Simulation summary

TiVTa₂O₈ in Imm2; optB86b-vdW (remark: doubtful: it includes the strain energy of another functional's geometry); energy of mixing from TiTaO4 and VTaO4 in the I41md structure: -12.27 meV/atom